Relaxed structures from a DFT study of H on N's site at the threading screw (c-type) dislocation in AlN (P63mc)

They can include metastable forms and reference structures, such as a clean host or a free molecule. Learned potentials proposed many of the starting structures, and made any amorphous part.

The defect in the dipole's cell (Al336HN335, charge +2), relaxed in r2SCAN:
672
Lattice="17.0646 -18.8737 2.4891 20.2065 18.8737 -2.4891 0 0 9.9566" pbc="T T T"
N 26.644 11.687 -1.416
N 17.365 11.69 -1.31
N 15.797 14.379 -1.272
N 20.455 11.696 -1.193
N 23.551 11.698 -1.231
N 18.895 14.41 -1.068
Al 14.229 9.884 -1.013
N 22.002 14.406 -1.034
Al 26.669 9.889 -0.875
Al 15.8 7.219 -0.822
Al 25.105 7.207 -0.754
Al 17.349 9.884 -0.756
Al 15.784 12.552 -0.804
N 20.436 17.107 -0.769
Al 23.559 9.894 -0.689
Al 25.12 12.583 -0.671
Al 17.345 4.502 -0.561
Al 18.898 7.19 -0.648
Al 22.003 7.193 -0.625
Al 20.453 9.887 -0.647
Al 18.9 12.58 -0.602
Al 22.01 12.585 -0.563
Al 20.446 4.498 -0.474
Al 23.554 4.502 -0.534
Al 17.333 15.263 -0.462
Al 20.455 15.274 -0.365
Al 21.997 1.81 -0.237
N 34.328 1.797 -0.215
N 4.91 4.509 -0.103
Al 1.799 0.885 0.107
Al 4.897 0.886 0.098
N 7.979 4.619 0.097
Al 14.117 -0.923 0.194
Al 35.951 0.879 0.168
N 31.02 1.726 0.203
N 9.334 2.078 0.174
N 32.817 4.488 0.235
Al 26.51 -0.921 0.264
Al 7.94 0.93 0.252
Al 32.778 0.876 0.329
N 9.599 7.213 0.402
Al 15.768 -3.581 0.489
Al 25.064 -3.602 0.513
Al 6.454 3.598 0.484
N 11.158 9.902 0.547
N 11.067 -4.5 0.6
Al 29.534 -1.389 0.597
N 11.159 4.507 0.587
N 29.761 -4.504 0.702
Al 11.064 1.501 0.672
N 29.695 4.516 0.669
Al 12.667 -3.527 0.822
Al 7.979 6.351 0.808
N 12.71 7.208 0.761
Al 26.595 -6.353 0.888
Al 28.056 -3.776 0.936
Al 31.297 3.595 0.938
Al 9.448 3.774 0.882
N 28.183 7.2 0.875
N 14.258 9.905 0.889
N 12.875 1.962 1.035
N 26.631 9.882 1.025
N 7.978 -4.482 1.058
N 26.592 4.53 1.106
N 14.282 4.554 1.094
N 15.816 7.212 1.079
N 25.072 7.203 1.143
N 17.361 9.899 1.142
N 15.81 12.598 1.091
Al 11.133 -6.281 1.179
N 9.563 -1.731 1.224
N 28.106 1.878 1.229
Al 11.118 6.303 1.167
N 23.538 9.902 1.211
N 25.09 12.599 1.231
Al 9.574 -8.984 1.32
Al 29.731 -6.308 1.287
N 31.219 -1.83 1.281
N 17.346 4.473 1.339
Al 29.777 6.312 1.28
N 18.9 7.183 1.252
N 21.991 7.186 1.276
Al 12.672 8.994 1.323
N 20.449 9.895 1.253
N 18.906 12.606 1.297
N 21.997 12.604 1.337
N 4.9 -4.472 1.353
N 20.441 4.473 1.427
N 23.535 4.479 1.367
N 17.356 15.308 1.431
Al 9.567 -3.613 1.512
N 6.427 -1.771 1.533
N 25.069 1.775 1.543
Al 28.221 8.996 1.466
Al 14.224 11.681 1.493
N 20.451 15.304 1.533
Al 8.018 -6.294 1.552
Al 29.711 1.164 1.649
N 15.771 1.747 1.573
Al 12.704 3.68 1.556
Al 28.177 3.727 1.581
Al 14.236 6.341 1.576
Al 26.646 6.334 1.635
Al 15.788 9.001 1.629
Al 31.266 -3.645 1.676
N 3.344 -1.768 1.681
N 34.358 -1.752 1.689
N 18.882 1.767 1.661
N 21.988 1.77 1.665
Al 25.101 8.997 1.718
Al 26.654 11.659 1.667
H 29.14 -0.408 1.803
Al 17.333 6.293 1.812
Al 18.896 8.983 1.805
Al 22.001 8.99 1.836
Al 17.349 11.675 1.766
Al 23.557 11.687 1.848
Al 15.8 14.345 1.789
Al 6.471 -3.605 1.92
Al 15.771 3.603 1.91
Al 25.093 3.62 1.943
Al 20.442 6.291 1.908
Al 23.547 6.3 1.853
Al 20.453 11.681 1.884
N 17.305 -0.932 1.984
N 20.429 -0.924 1.971
N 23.536 -0.923 2
N 1.789 0.924 2.007
N 4.897 0.932 2.003
Al 18.903 14.371 2.009
Al 22.01 14.377 2.044
Al 3.361 -3.599 2.087
N 14.096 -0.978 2.114
N 26.594 -0.924 2.135
N 7.945 0.945 2.117
N 35.938 0.926 2.062
Al 18.881 3.599 2.068
Al 21.988 3.602 2.079
Al 7.883 -0.882 2.226
Al 10.67 -0.71 2.206
Al 14.137 0.944 2.183
Al 26.56 0.924 2.219
N 32.765 0.959 2.226
N 18.859 -14.379 2.343
N 18.875 -3.612 2.253
N 21.994 -3.609 2.269
Al 4.895 -0.908 2.344
Al 32.771 -0.931 2.343
Al 17.315 0.908 2.329
Al 23.525 0.92 2.346
Al 20.46 17.065 2.304
N 15.73 -14.385 2.445
N 20.433 -6.294 2.435
N 15.754 -3.62 2.385
N 25.112 -3.604 2.421
Al 1.801 -0.908 2.394
Al 35.954 -0.911 2.411
Al 20.427 0.91 2.359
N 10.978 1.007 2.439
N 6.471 3.625 2.39
N 17.309 -11.693 2.522
N 20.423 -11.679 2.488
N 18.872 -8.991 2.52
N 17.319 -6.302 2.489
N 23.552 -6.295 2.532
N 23.522 -11.642 2.606
N 15.763 -9.007 2.634
N 21.982 -8.975 2.552
N 14.193 -11.688 2.702
N 25.104 -8.985 2.735
N 14.209 -6.341 2.69
N 12.638 -3.681 2.728
Al 15.741 -1.769 2.722
Al 18.867 -1.782 2.657
Al 21.972 -1.78 2.671
Al 3.353 1.784 2.686
N 9.552 3.702 2.741
N 8.025 6.332 2.708
N 26.659 -6.304 2.79
N 28.203 -3.638 2.799
Al 25.042 -1.771 2.793
Al 6.435 1.789 2.779
Al 34.413 1.77 2.831
N 31.291 3.662 2.822
Al 17.316 -15.295 2.894
Al 20.42 -15.293 2.864
N 12.643 -8.994 2.888
Al 20.428 -4.478 2.906
Al 18.875 -12.596 3.04
N 11.079 -11.68 3.003
Al 17.327 -4.48 2.962
Al 23.53 -4.48 2.992
Al 9.492 1.856 3.047
Al 4.907 4.488 2.972
Al 14.209 -15.298 3.077
Al 15.773 -12.597 3.147
Al 21.97 -12.585 3.083
Al 17.332 -9.899 3.147
Al 20.426 -9.886 3.108
Al 18.881 -7.185 3.068
Al 21.976 -7.176 3.095
N 11.085 -6.301 3.08
Al 27.965 -1.856 3.106
N 11.159 6.283 3.068
Al 23.514 -9.867 3.223
N 9.535 -8.988 3.218
Al 15.79 -7.206 3.192
N 29.782 -6.254 3.191
Al 14.243 -4.538 3.173
Al 7.976 4.527 3.228
N 29.743 6.303 3.18
N 12.711 8.979 3.223
Al 14.229 -9.891 3.33
Al 25.071 -7.193 3.277
Al 26.599 -4.513 3.281
Al 12.726 -1.958 3.314
Al 32.897 4.531 3.287
Al 12.671 -12.581 3.396
N 9.424 -3.721 3.381
Al 31.435 1.919 3.383
N 28.126 3.711 3.445
N 28.193 8.991 3.365
N 14.266 11.681 3.389
Al 26.633 -9.876 3.476
Al 12.681 -7.198 3.478
N 7.957 -6.327 3.453
N 29.706 1.147 3.532
N 12.671 3.526 3.454
N 14.251 6.275 3.47
N 26.618 6.321 3.534
Al 9.565 7.194 3.473
N 15.81 8.98 3.527
Al 11.125 -9.886 3.626
Al 28.187 -7.187 3.592
N 31.333 -3.52 3.58
N 25.084 8.994 3.617
Al 11.123 9.887 3.627
N 26.636 11.673 3.568
Al 11.102 -4.51 3.665
Al 11.075 4.498 3.684
N 17.35 6.269 3.711
N 18.909 8.974 3.704
N 22 8.983 3.737
N 17.374 11.674 3.662
N 23.55 11.7 3.749
N 15.844 14.364 3.674
Al 9.569 -7.202 3.838
Al 29.722 -4.492 3.807
N 6.427 -3.573 3.83
N 10.964 -1.37 3.8
N 15.789 3.562 3.801
N 25.085 3.577 3.847
Al 29.778 4.531 3.765
N 20.448 6.272 3.808
N 23.539 6.277 3.755
N 20.46 11.69 3.785
Al 12.663 7.188 3.851
Al 28.218 7.21 3.949
N 18.917 14.393 3.909
N 22.011 14.404 3.945
N 3.338 -3.57 3.987
N 18.89 3.572 3.966
N 21.99 3.572 3.977
Al 14.226 9.877 3.968
N 7.902 -0.864 4.073
N 14.129 0.865 4.097
N 26.574 0.874 4.064
Al 28.045 1.971 4.1
Al 14.199 4.485 4.148
Al 26.663 9.882 4.109
Al 7.969 -4.59 4.174
Al 9.288 -2.051 4.206
N 4.879 -0.874 4.244
N 32.822 -0.86 4.247
N 17.315 0.875 4.222
N 23.54 0.883 4.245
Al 26.627 4.573 4.223
Al 15.777 7.186 4.156
Al 25.094 7.216 4.228
Al 17.345 9.87 4.22
Al 15.803 12.541 4.166
N 20.471 17.103 4.205
N 1.792 -0.877 4.293
N 35.961 -0.874 4.304
N 20.437 0.88 4.257
Al 12.46 1.763 4.252
Al 18.888 7.182 4.329
Al 20.45 9.882 4.331
Al 23.554 9.897 4.29
Al 25.12 12.585 4.308
Al 4.904 -4.5 4.431
Al 17.315 4.49 4.415
Al 23.544 4.503 4.446
Al 21.996 7.192 4.354
Al 18.906 12.569 4.377
Al 22.011 12.584 4.416
Al 20.435 4.495 4.504
Al 17.366 15.247 4.511
Al 31.396 -1.936 4.578
N 15.811 -1.825 4.618
N 18.903 -1.811 4.555
N 22.025 -1.805 4.571
N 3.375 1.81 4.586
Al 15.71 1.8 4.593
Al 20.469 15.27 4.612
Al 6.434 -1.805 4.67
N 25.18 -1.793 4.691
Al 34.416 -1.814 4.725
N 6.514 1.811 4.68
Al 18.866 1.805 4.731
Al 21.985 1.81 4.747
Al 25.097 1.817 4.664
N 34.439 1.814 4.729
N 17.306 -15.265 4.793
N 20.422 -15.261 4.765
N 20.453 -4.495 4.807
Al 3.352 -1.806 4.766
N 18.874 -12.579 4.94
N 17.337 -4.508 4.861
N 23.585 -4.49 4.894
N 28.391 -1.766 4.896
N 9.696 1.86 4.904
N 4.935 4.5 4.875
N 14.189 -15.266 4.97
N 15.758 -12.58 5.046
N 21.986 -12.567 4.984
N 17.329 -9.899 5.047
N 20.438 -9.881 5.009
N 18.889 -7.194 4.969
N 22.004 -7.181 4.996
Al 20.45 -0.883 5.048
N 23.547 -9.867 5.122
N 15.79 -7.231 5.092
N 14.27 -4.616 5.069
N 12.915 -2.075 5.146
Al 17.352 -0.884 5.056
Al 23.567 -0.872 5.084
Al 1.825 0.886 5.086
Al 4.936 0.883 5.087
Al 36.005 0.884 5.144
N 8.056 4.518 5.119
Al 17.315 -17.091 5.202
N 14.209 -9.885 5.229
N 25.123 -7.187 5.173
N 26.718 -4.486 5.167
Al 14.31 -0.928 5.22
Al 26.757 -0.867 5.199
Al 8.128 0.925 5.182
N 31.532 2.029 5.199
N 32.888 4.58 5.187
N 12.65 -12.553 5.288
Al 18.893 -3.579 5.331
Al 21.999 -3.577 5.346
Al 18.875 -14.393 5.42
N 26.672 -9.88 5.374
N 12.651 -7.206 5.38
Al 32.961 0.921 5.367
N 9.611 7.197 5.37
Al 15.776 -14.393 5.523
N 11.093 -9.888 5.526
N 28.243 -7.191 5.488
Al 20.437 -6.276 5.513
Al 15.795 -3.596 5.451
Al 25.109 -3.573 5.51
Al 6.478 3.582 5.478
N 11.158 9.885 5.526
Al 17.333 -11.696 5.599
Al 20.427 -11.686 5.566
Al 18.884 -8.985 5.597
Al 21.978 -8.974 5.632
Al 17.342 -6.287 5.563
Al 23.541 -6.276 5.613
N 11.089 -4.502 5.565
Al 11.186 -1.497 5.65
Al 29.862 1.36 5.594
N 11.18 4.502 5.578
Al 23.514 -11.667 5.693
Al 15.796 -9.004 5.714
N 9.539 -7.199 5.738
N 29.826 -4.486 5.691
N 29.76 4.508 5.666
N 12.707 7.192 5.748
Al 14.237 -11.676 5.778
Al 25.083 -8.984 5.812
Al 14.27 -6.347 5.783
Al 9.58 3.529 5.804
Al 8.018 6.294 5.779
N 28.192 7.206 5.848
Al 26.646 -6.288 5.862
Al 12.802 -3.77 5.856
Al 28.219 -3.512 5.868
N 28.101 1.922 5.939
N 14.261 9.884 5.866
Al 12.682 -8.991 5.967
N 9.375 -1.957 6.018
Al 31.429 3.718 5.98
N 14.27 4.485 6.03
N 26.645 9.901 6.008
Al 11.13 -11.67 6.088
Al 11.132 -6.298 6.145
N 7.966 -4.548 6.078
N 26.627 4.535 6.121
N 15.812 7.188 6.052
N 25.084 7.206 6.127
N 17.37 9.874 6.119
N 15.844 12.54 6.064
N 12.686 1.736 6.194
Al 11.114 6.282 6.157
N 18.906 7.176 6.23
N 20.456 9.891 6.232
N 23.545 9.904 6.19
N 25.103 12.61 6.207
Al 9.576 -8.986 6.296
Al 29.736 -6.293 6.275
N 4.901 -4.467 6.331
N 17.348 4.474 6.318
N 23.554 4.468 6.347
Al 29.783 6.314 6.253
N 21.999 7.182 6.255
Al 12.674 8.98 6.302
N 18.916 12.594 6.278
N 22.006 12.605 6.316
N 31.425 -1.832 6.404
N 20.452 4.47 6.405
Al 28.229 9.002 6.443
N 17.374 15.289 6.416
Al 9.545 -3.675 6.538
N 15.82 1.774 6.497
Al 12.681 3.615 6.485
Al 28.212 3.645 6.521
Al 14.23 6.295 6.529
Al 14.236 11.66 6.462
N 20.464 15.302 6.511
Al 8.013 -6.336 6.555
N 34.463 -1.781 6.626
N 6.478 -1.743 6.566
N 25.152 1.74 6.569
N 18.903 1.769 6.632
N 22.015 1.766 6.647
Al 26.663 6.336 6.62
Al 15.788 8.981 6.602
Al 26.679 11.691 6.645
Al 31.332 -3.705 6.683
N 3.367 -1.764 6.667
Al 25.112 9.005 6.696
Al 17.366 11.645 6.746
Al 17.337 6.291 6.79
Al 23.559 6.295 6.83
Al 18.904 8.974 6.783
Al 22.009 8.988 6.814
Al 23.569 11.692 6.825
Al 15.849 14.267 6.784
Al 6.478 -3.6 6.9
N 20.459 -0.925 6.948
Al 15.779 3.607 6.887
Al 25.122 3.604 6.918
Al 20.449 6.288 6.886
Al 20.463 11.678 6.863
N 17.352 -0.931 6.961
N 23.585 -0.933 6.977
N 1.816 0.925 6.987
N 4.941 0.934 6.982
N 35.979 0.924 7.048
Al 18.89 3.599 7.042
Al 18.92 14.363 6.987
Al 22.024 14.378 7.022
N 17.324 -17.063 7.101
Al 3.369 -3.597 7.07
N 26.804 -0.996 7.113
N 14.306 -0.941 7.085
N 8.151 0.981 7.102
Al 22.002 3.599 7.057
N 18.892 -3.613 7.232
N 22.008 -3.613 7.245
Al 8.114 -0.942 7.171
Al 30.208 -0.794 7.199
Al 11.574 0.721 7.177
Al 14.363 0.886 7.193
Al 26.769 0.936 7.162
N 32.921 0.908 7.238
N 18.877 -14.377 7.321
Al 4.935 -0.905 7.327
Al 17.354 0.91 7.302
Al 20.449 0.909 7.334
Al 23.568 0.91 7.316
Al 20.477 17.064 7.288
N 15.762 -14.37 7.422
N 20.44 -6.298 7.413
N 15.778 -3.622 7.357
N 25.127 -3.62 7.403
N 11.276 -0.996 7.411
Al 1.826 -0.908 7.375
Al 33.016 -0.921 7.369
Al 36.011 -0.914 7.393
N 29.947 0.91 7.358
N 6.492 3.621 7.374
N 17.321 -11.687 7.5
N 20.435 -11.683 7.467
N 18.879 -8.992 7.498
N 21.991 -8.985 7.531
N 17.329 -6.304 7.465
N 23.556 -6.3 7.512
N 23.546 -11.675 7.589
N 15.772 -8.997 7.614
Al 18.896 -1.783 7.638
Al 21.999 -1.783 7.644
N 14.215 -11.658 7.678
N 25.106 -9 7.709
N 14.225 -6.327 7.683
N 12.697 -3.697 7.715
Al 15.814 -1.786 7.743
Al 25.118 -1.775 7.727
Al 3.379 1.784 7.661
Al 6.506 1.771 7.714
N 9.608 3.684 7.709
N 8.037 6.34 7.67
Al 20.438 -15.294 7.842
N 26.663 -6.337 7.75
N 28.231 -3.684 7.768
Al 34.453 1.783 7.84
Al 17.335 -15.292 7.872
N 12.647 -8.983 7.867
Al 17.341 -4.486 7.937
Al 20.438 -4.481 7.885
N 31.319 3.605 7.872
Al 14.24 -15.276 8.036
Al 18.884 -12.595 8.019
N 11.092 -11.665 7.989
Al 18.886 -7.187 8.047
N 11.09 -6.276 8.046
Al 23.537 -4.483 7.973
Al 12.757 -1.851 8.018
Al 4.918 4.48 7.954
Al 15.785 -12.586 8.124
Al 21.981 -12.595 8.064
Al 17.338 -9.895 8.127
Al 20.432 -9.89 8.087
Al 21.981 -7.183 8.073
Al 31.312 1.766 8.143
N 11.163 6.303 8.059
Al 23.524 -9.889 8.198
N 9.54 -8.97 8.197
Al 15.8 -7.201 8.18
Al 25.074 -7.207 8.246
N 29.782 -6.3 8.174
Al 14.272 -4.522 8.201
Al 26.618 -4.545 8.215
Al 8.004 4.538 8.157
N 29.737 6.274 8.152
N 12.713 8.989 8.201
Al 14.238 -9.874 8.311
Al 28.102 -1.966 8.319
Al 9.52 1.96 8.297
Al 32.907 4.496 8.3
N 28.196 8.983 8.343
Al 12.702 -12.54 8.379
N 9.577 -3.52 8.436
N 28.176 3.542 8.441
N 12.823 3.725 8.355
N 14.291 6.331 8.43
N 14.262 11.683 8.362
Al 26.633 -9.893 8.451
Al 12.684 -7.187 8.451
N 7.998 -6.269 8.45
N 31.434 -3.737 8.54
N 26.641 6.292 8.516
Al 9.566 7.195 8.456
N 15.819 9 8.502
Al 11.128 -9.874 8.607
Al 28.183 -7.206 8.572
Al 11.146 4.511 8.643
N 25.093 8.989 8.594
Al 11.12 9.879 8.605
Al 11.175 -4.493 8.663
Al 29.785 4.498 8.731
N 17.362 6.28 8.692
N 23.548 6.273 8.729
N 18.911 8.981 8.684
N 22.003 8.984 8.714
Al 9.586 -7.183 8.829
Al 29.749 -4.535 8.768
N 6.458 -3.558 8.79
N 29.878 -1.402 8.796
N 11.282 1.376 8.776
N 15.82 3.577 8.797
N 25.093 3.563 8.815
N 20.455 6.274 8.786
Al 12.679 7.203 8.817
N 18.908 3.573 8.942
Al 28.226 7.201 8.933
N 3.357 -3.569 8.968
N 14.343 0.867 9.041
N 22 3.572 8.956
Al 8.051 -4.481 9.132
N 8.12 -0.862 9.086
N 26.678 0.837 9.092
Al 14.28 4.592 9.146
Al 9.79 -1.76 9.241
N 4.933 -0.873 9.22
N 32.92 -0.912 9.236
N 17.367 0.876 9.201
N 20.451 0.878 9.233
N 23.549 0.872 9.21
Al 12.96 2.054 9.178
Al 26.647 4.532 9.174
N 1.81 -0.879 9.274
N 35.978 -0.883 9.293
Al 28.14 1.91 9.33
Al 4.935 -4.488 9.407
Al 31.523 -2.066 9.357
N 18.867 -1.811 9.538
N 21.975 -1.814 9.544
Al 6.54 -1.798 9.585
N 15.73 -1.811 9.645
N 25.046 -1.829 9.623
N 3.343 1.811 9.56
N 6.437 1.828 9.61
Al 15.814 1.807 9.634
Al 25.107 1.812 9.602
N 20.434 -15.261 9.742
Al 3.385 -1.804 9.737
Al 18.896 1.808 9.716
N 17.317 -15.264 9.773
N 17.308 -4.502 9.84
N 20.43 -4.499 9.785
Al 34.455 -1.834 9.75
N 14.203 -15.267 9.939
N 18.874 -12.578 9.919
N 18.874 -7.193 9.948
N 23.542 -4.509 9.873
N 12.547 -1.858 9.875
N 15.758 -12.578 10.025
N 21.988 -12.575 9.964
N 17.319 -9.891 10.027
N 20.431 -9.884 9.988
N 21.986 -7.189 9.973
Al 17.309 -0.881 10.045
Al 20.418 -0.884 10.027
N 23.537 -9.88 10.096
N 15.762 -7.203 10.077
N 25.087 -7.228 10.146
N 26.603 -4.618 10.113
N 14.189 -4.518 10.092
Al 23.498 -0.88 10.051
Al 17.337 -17.089 10.184
N 14.202 -9.887 10.211
N 27.896 -2.087 10.158
N 12.649 -12.579 10.281
N 12.635 -7.2 10.349
Al 18.871 -3.579 10.31
Al 21.972 -3.582 10.325
Al 18.882 -14.393 10.398
N 26.666 -9.885 10.353
Al 15.78 -14.39 10.497
Al 20.427 -11.689 10.544
N 11.09 -9.893 10.506
N 28.222 -7.205 10.475
Al 17.327 -6.28 10.546
Al 20.424 -6.278 10.491
Al 17.331 -11.692 10.578
Al 18.878 -8.984 10.576
Al 21.971 -8.979 10.608
Al 23.522 -6.29 10.587
Al 23.517 -11.674 10.663
Al 15.783 -8.99 10.694
N 9.541 -7.192 10.725
Al 14.233 -11.681 10.76
Al 25.068 -9.005 10.79
Al 14.228 -6.295 10.755
Al 12.676 -8.985 10.945
Al 11.124 -11.683 11.061
N 17.284 -17.068 12.085
